Calculated properties

HSEsol gives orthorhombic Pb2HfSnO6 (Pmm2) a calculated band-gap energy of 3.40 eV. PBEsol predicts that Si on the Sb site in trigonal CaZn2Sb2 (P-3m1) (1 in every 12 substituted) has a substitution energy of 0.63 eV. HSE03 predicts that rhombohedral ZnCdHfSnO6 (R3) (remark: doubtful: it includes the strain energy of another functional's geometry) has a ΔH_mix relative to Zn2HfSnO6 (R3) and Cd2HfSnO6 (R3) of 15.74 meV atom⁻¹. r2SCAN+D3(BJ)-ATM+SOC predicts that Re on the Mo site (site 1 of 3) in orthorhombic Mo3VS8 (Pmm2) (1 in every 6 substituted) has an electronic DOS in a window of about ±0.4 eV centered on the Fermi energy of 0.272 states/eV per atom.